Computed values

r2SCAN predicts that the thallium potassium sulfide TlKS (space group Pnma) has a volume of 30.5 Å³/atom.

BEEF-vdW predicts that Sr2SiGeO6 (space group Pmma) (2 + 2 superlattice) has an onset of strong absorption (10 per μm) of 5.107 eV, a reflectance at 589 nm of 13.52 %, a refractive index at 589 nm of 2.136, an extinction coefficient at 589 nm of 0.215, a refractive index at 193 nm of 2.409 and an extinction coefficient at 193 nm of 0.290.